DFT results

r2SCAN gives AgAuCl4 (silver tetrachloroaurate) in No. 82 (remark: or more) a largest principal value of the conduction-band effective mass tensor of 50 m_e and a r2SCAN-calculated heaviest directional mass among electrons and holes of 50 m_e. HSE06 gives BC2N in No. 25 a theoretical minimum direct band gap of 3.09 eV. r2SCAN predicts that Cs2VSbO6 in P21/m has a formation energy from the elements of -2.17 eV per atom. PBEsol gives ScMg6AlB4 in No. 187 a formation energy from the elements of -0.24 eV per atom. r2SCAN gives Zn2TlSb2 in I4cm a total magnetic moment per atom of 0.00 Bohr magnetons per atom. PBEsol, harmonic predicts that LaPtSi3 in I4mm has a minimum PBEsol ω_opt at Γ (< 0 if imaginary) of 105 cm⁻¹, a highest zone-centre vibrational frequency in PBEsol neglecting LO–TO splitting of 388 cm⁻¹, a minimum phonon wavenumber over wave vectors that double the unit cell (DFT-PBEsol, negative when imaginary) of 76 cm⁻¹, a most negative imaginary-mode wavenumber calculated with the PBEsol functional (0 if none) of 0 cm⁻¹, a PBEsol highest phonon frequency ω_max of 409 cm⁻¹ and a centroid of the PBEsol phonon density of states of 212 cm⁻¹. r2SCAN gives LiCdBS3 in P-6 a total magnetic moment per atom of 0.00 Bohr magnetons per atom. DD-r2SCANH with spin-orbit coupling gives TlSeH in No. 87 an Eg^dir − Eg (DD-r2SCANH) of 0.00 eV. the Bethe-Salpeter equation (on r2SCAN's bands) predicts that NaSb3O4Cl2 in No. 38 has a total oscillator strength of the lowest bright exciton of 0.44 per nm³, a singlet–triplet exchange splitting of the lowest exciton of 187.6 meV, an oscillator strength of the first bright exciton along its strongest polarization direction of 1.3 per nm³, a BSE binding energy of the lowest singlet exciton of 0.346 eV, a first bright exciton energy above S1 of 0.000 meV and an energy spacing from the lowest singlet exciton (S1) to the first nondark one of 0.000 meV. r2SCAN gives Cs2AgGeCl5 in No. 8 a formation energy from the elements of -1.49 eV per atom. r2SCAN with independent particles and G0W0's gap, where absorption reaches 1 per μm predicts that InTiO3 in No. 162 (remark: by direct transitions alone, 0.79 eV above the indirect gap) has an E(α = 1 μm⁻¹) of 4.50 eV. r2SCAN+rVV10 predicts that NaAl6Ge in Cmcm has a ρ of 3.03 g/cm^3, an energy relative to competing phases of 36 meV/atom, a cohesive energy of the solid of 3.52 eV per atom and a density of states at the Fermi level of 0.27 per eV per atom.